At the WC level, ScTe in P4/nmm shows a calculated energy band gap of 0.00 eV.

At the DFT-r2SCAN level, Co2NiGe3 in C2/m (remark: doubtful: it relaxed to a cell whose proportions differ from the given one's by over 8%) shows a θD from the mean sound velocity of 348.4 K.

According to DFT-PBEsol, Ca4Al3CoO10 in C2 has a total magnetic moment per atom of 0.11 μB/atom.

According to DFT-r2SCAN, BaAl2S4 in I422 has a B0 of 36 GPa.

According to GW (G0W0 from r²SCAN), BaYSe2F in P4/mmm (-1% equibiaxial strain in (001)) has a calculated smallest direct gap of 3.377 eV.

According to DFT-r2SCAN, Ti2Cr in Cmcm (at 8 gigapascals) has a density of electronic states g(E) within roughly 0.2 eV on either side of the Fermi level of 1.261 states/eV per atom.

At the mBEEF level, Ta3In in P4/mmm (+2.4% equibiaxial strain in (100)) shows a density of electronic states g(E) within roughly 0.2 eV on either side of the Fermi level of 0.542 states/eV per atom, a Fermi velocity averaged over the Fermi surface of 3.569 10⁵ m/s, an elastic strain energy of 14.23 meV atom⁻¹ and a mean in-plane stress σ∥ (positive = tensile) of 5.255 GPa.

At the MACE-MPA-0 (machine-learned potential) level, RuIrNi2Al4 in Pmm2 shows a ΔEf of -0.75 eV/atom.

According to HSE12s, Rb2CsTeH in P4/mmm has a calculated smallest direct gap of 3.080 eV.

According to DFT (LDA), ordered AlP0.5As0.5 in P3m1 (+1.5% strain applied along the [0001] axis) has an elastic strain energy of 2.162 meV atom⁻¹ and a uniaxial tensile stress (negative in compression) of 2.207 GPa.

At the DFT-r2SCAN level, NaLiH4O2BrI in Pm (at 2 gigapascals) shows a lattice parameter a of 5.344 Å, a b lattice parameter of 4.229 Å, a lattice parameter c of 6.432 Å, a ρ_calc of 3.117 g/cm^3, a mean nearest-neighbour distance of 1.500 Å and a shortest Li–X distance (X in the first shell) of 1.949 Å.

At the DFT-r2SCAN level, NaLi2V3O6 in Cm shows a ⟨d⟩ from the V site to its 6 NNs of 1.995 Å.

At the DFT-r2SCAN level, CdY2PbO6 in R3 (cell parameters taken from CdBi2PbO6) (remark: without LO-TO splitting) shows a maximum zone-center phonon frequency (no LO-TO splitting) of 520 cm⁻¹.

According to PET-OMat-S (machine-learned potential), Mg2PdIn in P4/mmm has a Voigt–Reuss–Hill shear modulus of 16.92 GPa, a Young's modulus (Voigt–Reuss–Hill average) of 46.55 GPa, a νH of 0.375, a polycrystalline longitudinal sound velocity of 3.788 km/s, a transverse acoustic velocity vT in polycrystalline form of 1.692 km/s and a θD from the mean sound velocity of 213.1 K.

At the HSE06+D3 level, BeZn3At8 in C2 shows a calculated energy band gap of 3.27 eV.

At the DFT-PBEsol level, LiLa2AuO2Te2 in P-4m2 (+0.75% equibiaxial strain in (001)) shows a cell volume per atom of 21.0 Å³/atom.

At the DFT-HSE06 level, K2ScBiTe4 in P2/m shows an orientationally averaged effective hole mass (harmonic average) of 0.695 m₀.

According to EAM (force field), Pd2Ni in I4/mmm (+3% [001] uniaxial strain, lateral dimensions fixed) (remark: without LO-TO splitting) has a maximum zone-center phonon frequency (no LO-TO splitting) of 211 cm⁻¹.

At the GLLB-SC level, SrMgZn2H4F4 in Cmmm shows an orientationally averaged effective hole mass (harmonic average) of 1.902 m₀.

At the HSE06@PBE level, KLiSe in P4/nmm shows a calculated energy band gap of 3.60 eV.

At the DFT-r2SCAN level, TiPdGe in F-43m (-0.75% equibiaxial strain in (110)) (remark: without LO-TO splitting) shows a maximum zone-center phonon frequency (no LO-TO splitting) of 253 cm⁻¹.

According to DFT-PBEsol, NiAlGe in F-43m (+0.8% strain applied along the [110] axis) has a density of electronic states g(E) within roughly 0.2 eV on either side of the Fermi level of 0.343 states/eV per atom, a Fermi velocity averaged over the Fermi surface of 8.865 10⁵ m/s, an elastic strain energy of 0.475 meV atom⁻¹ and a uniaxial tensile stress (negative in compression) of 1.235 GPa.

According to SevenNet-l3i5 (machine-learned potential), CaCuF6 in R-3 (+1.6% biaxial strain in the (0001) plane) has a cell volume per atom of 14.3 Å³/atom.

At the DFT-r2SCAN level, BaSrSe2O8 in P-3m1 shows a ρ_calc of 3.793 g/cm^3, a mean nearest-neighbour distance of 1.810 Å, a lattice parameter a of 5.662 Å, a lattice parameter c of 8.055 Å and an average nearest-neighbor distance around Se (CN = 4) of 1.643 Å.

At the r²SCAN+D3(BJ) level, HfSnS3Te in P3m1 (cell parameters taken from TiSnS3Te) (remark: without LO-TO splitting) shows a maximum zone-center phonon frequency (no LO-TO splitting) of 346 cm⁻¹.

According to TASK, AlBN2 in P-4m2 (at 2.5 GPa) has a calculated energy band gap of 4.22 eV.

At the PBEsol+SOC level, FeCo4Mn in P6/mmm (+2.4% [0001] uniaxial strain, lateral dimensions fixed) (remark: doubtful) shows a density of electronic states g(E) within roughly 0.2 eV on either side of the Fermi level of 0.984 states/eV per atom, a maximum site-projected spin moment of 2.963 μ_B and a largest single-atom μ_orb (magnitude) of 0.047 μ_B.

According to MACE-MPA-0 (machine-learned potential), YFe2GeSi in I4mm (-0.75% biaxial strain in the (001) plane) has an elastic strain energy of 0.667 meV atom⁻¹ and a mean in-plane stress σ∥ (positive = tensile) of -0.909 GPa.

At the DFT-PBEsol level, Mo2Ag2Cu in I4mm (+2.4% strain applied along the [001] axis) shows a lowest zone-centre optic mode frequency (negative when imaginary) of 75.16 cm⁻¹.

At the PET-OMAD-S (machine-learned potential) level, HfNbZnIn in P4mm shows an elastic tensor component C44 of 85.86 GPa, a νH of 0.319, a polycrystalline longitudinal sound velocity of 4.275 km/s, a transverse acoustic velocity vT in polycrystalline form of 2.203 km/s and a θD from the mean sound velocity of 279.5 K.

According to DFT-HSE06, HfZr2O3 in P-62c has an enthalpy of mixing ΔH_mix from the P-62m end members ZrO and HfO of 7.078 meV atom⁻¹.

At the DFT-HSE06 level, SrCo2In2 in I4/mmm (remark: doubtful: the cell is unstable against strain in DFT) shows a B0 of 66 GPa.